According to harmonic transition-state theory on r2SCAN+rVV10//rev-vdW-DF2, the reaction Rh(hfac)(CO)2* → Rh(hfac)(CO)* + CO* on Rh(111) precovered with 5.7 CO per nm² (1.57 nm² cell, hfac: hexafluoroacetylacetonate) (remark: the same calculation in rev-vdW-DF2 missed its lab check on clean surfaces' barriers; the slab's lower magnetic state isn't used; may be too fast, as any rise to the separated fragments isn't counted) has a log₁₀ of the forward rate constant k_f (s⁻¹) at 200 °C of 9.3, a log₁₀ of the forward rate constant k_f (s⁻¹) at 300 °C of 10.0, a log₁₀ of the forward rate constant k_f (s⁻¹) at 400 °C of 10.5 and a log₁₀ of the reaction probability per gas-surface collision at 300 °C, without blocking by the layer of 0.0.
According to harmonic transition-state theory on r2SCAN+rVV10//rev-vdW-DF2, the reaction Ru(EtCp)(dmpd)* + O* → Ru(EtCp)* + CH3C(CH2)CHC(CH3)CH2O* on Ru(0001) precovered with 7.5 O per nm² (1.59 nm² cell, dmpd: 2,4-dimethylpentadienyl) (remark: the same calculation in rev-vdW-DF2 missed its lab check on clean surfaces' barriers; the barrier may be too low, as DFT didn't follow the whole path; the path may rise further; only an estimate, as no saddle converged; may be too fast, as any rise to the separated fragments isn't counted) has a lg(k_f/s⁻¹) at 200 °C, site-normalised, unit coverages of -19.1, a lg(k_f/s⁻¹) at 300 °C, site-normalised, unit coverages of -13.2 and a lg(k_f/s⁻¹) at 400 °C, site-normalised, unit coverages of -9.1.
At the harmonic transition-state theory on RPBE//rev-vdW-DF2 level, the reaction SiH4* → SiH3* + H* on Ir(211) precovered with 1.6 acac per nm² (1.82 nm² cell, acac: acetylacetonate) (remark: the layer rearranges into a lower form than its reference; it may split as it lands; the layer has a lower arrangement that the search missed; counts from the reactant's rearranged layer; the search may have missed a lower arrangement of the layer; the saddle is mainly another motion than the bond's breaking; further bonds break past the saddle; the reactant is unbound in this method, so this means little) shows a log₁₀ of the forward rate constant k_f (s⁻¹) at 200 °C of -0.3, a log₁₀ of the forward rate constant k_f (s⁻¹) at 300 °C of 1.7 and a log₁₀ of the forward rate constant k_f (s⁻¹) at 400 °C of 3.1.
According to harmonic transition-state theory on r2SCAN+rVV10//rev-vdW-DF2, the reaction MoCp(CO)2(NO)* → MoCp(CO)2* + NO* on Mo(110) precovered with 11.4 O per nm² (periodic surface cell of 1.75 square nanometres) (remark: the same calculation in rev-vdW-DF2 missed its lab check on clean surfaces' barriers; the layer rearranges into a higher form than its reference, and a lower one may exist; the layer has a lower arrangement that the search missed; may be too fast, as any rise to the separated fragments isn't counted) has a log₁₀ of the forward rate constant k_f (s⁻¹) at 200 °C of 4.0, a log₁₀ of the forward rate constant k_f (s⁻¹) at 300 °C of 5.7 and a log₁₀ of the forward rate constant k_f (s⁻¹) at 400 °C of 6.8.
At the harmonic transition-state theory on RPBE//rev-vdW-DF2 level, SiHCl3* → SiHCl2* + Cl* on the Si-terminated tetragonal MoSi2(112) surface with 1.8 C6H6/nm² preadsorbed (periodic surface cell of 1.65 square nanometres) (remark: a lower path may have been missed; the saddle is mainly another motion than the bond's breaking; the reactant is unbound in this method, so this means little) shows a log₁₀ of the forward rate constant k_f (s⁻¹) at 200 °C of 5.4, a log₁₀ of the forward rate constant k_f (s⁻¹) at 300 °C of 6.6 and a log₁₀ of the forward rate constant k_f (s⁻¹) at 400 °C of 7.4.
According to harmonic transition-state theory on optB88-vdW//rev-vdW-DF2, the reaction CH* → C* + H* on Al/Ru-terminated RuAl(110) (remark: the same calculation in rev-vdW-DF2 missed its lab check on barriers) has a log₁₀ of the forward rate constant k_f (s⁻¹) at 200 °C of 3.8, a log₁₀ of the forward rate constant k_f (s⁻¹) at 300 °C of 5.5, a log₁₀ of the forward rate constant k_f (s⁻¹) at 400 °C of 6.6 and a base-10 logarithm of the per-site reverse rate constant in s⁻¹ at 300 °C and unit coverages of 4.7.